Simulation summary

Compound; Case; Theory; ²³Na nuclear quadrupole coupling constant [MHz]; net unpaired spin inside the atomic Voronoi polyhedron [electrons]
MgO; N_O-Na_Mg associate, charge +3, spin 1/2, about C1 symmetry, nucleus: Na with 5 O at 2.13 to 2.27 Å and 1 N at 2.31 Å, part of the defect, 2.31 Å from the atom with the most spin; DD-PBE0 on HSE06 geometries; 3.82; 0.000